{"formula": "SiH3Cl on an otherwise clean Rh(111) surface", "case": "coverage 1.01 per nm², reacted: split into SiCl (on Rh) and 3 × H (on Rh), 3 Si-H bonds opened", "xc": "vdW-DF2", "shortest Si(adsorbate)-Rh(surface) bond length [Å]": 2.32}